First-principles data

compound	case	method	remark	normal translational energy of HfF$_{5}$ at t = 144.4 fs [eV]	normal translational energy of HfF$_{5}$ at t = 170.65 fs [eV]	normal translational energy of HfF$_{5}$ at t = 196.11 fs [eV]	normal translational energy of HfF$_{5}$ at t = 224.36 fs [eV]
F-modified a-HfO$_{2}$ (O → 2 F, 7.5 per nm²), initially bare	recoil ejection of HfF5 from the surface, recoil of 16.5 eV along the outward normal given to the entire HfF$_{5}$ group with the ligands it shares with neighbours, 2 Hf–F and 4 F–Hf surface bonds, Hf 1.82 Å beneath the top atom, cell area 1.19 nm², 0 K, one trajectory	r²SCAN molecular dynamics	may be off, as the trajectory didn't conserve energy well; a learned potential made the glass	5.30	4.98	4.78	4.53